crystal	space group	functional	result
PtIr2Rb2Ge3	Cmcm	r2SCAN, harmonic	softest optical mode frequency at the Γ point (r2SCAN, negative for an unstable mode) 29 cm⁻¹; highest optical phonon frequency at the Gamma point calculated with r2SCAN without LO/TO splitting 244 cm⁻¹; lowest wavenumber of the cell-doubling phonons calculated with r2SCAN (negative if imaginary) 13 cm⁻¹; softest unstable phonon frequency calculated with the r2SCAN functional (negative, or 0 if there is none) 0 cm⁻¹; r²SCAN maximum phonon frequency ω_max 245 cm⁻¹; r2SCAN phonon frequency averaged over all modes 138 cm⁻¹
Zr4BaN6	P2/m	r2SCAN, harmonic	softest optical mode frequency at the Γ point (r2SCAN, negative for an unstable mode) 57 cm⁻¹; highest optical phonon frequency at the Gamma point calculated with r2SCAN without LO/TO splitting 665 cm⁻¹; lowest wavenumber of the cell-doubling phonons calculated with r2SCAN (negative if imaginary) -28 cm⁻¹; softest unstable phonon frequency calculated with the r2SCAN functional (negative, or 0 if there is none) -28 cm⁻¹; r²SCAN maximum phonon frequency ω_max 696 cm⁻¹